Simulation summary

When the (110) surface of Ba2Al [C2/m] (8.8 Å film) is calculated with DFT-r2SCAN, the average nearest-neighbor distance is 3.209 angstrom, the height difference between the highest and lowest nuclei in the film is 5.835 angstrom and the minimum distance between any two atoms is 2.665 angstrom.
When Mn at a substitutional site in hcp nickel [P6_3/mmc] (1 of 36 replaced) is calculated with DFT-r2SCAN, the unit cell dimension a is 2.453 angstrom, the unit cell dimension c is 4.064 angstrom, the average bond length at the dopant site (12 nearest neighbors) is 2.479 angstrom and the per-atom volume change ΔV/V_0 is 0.610 %.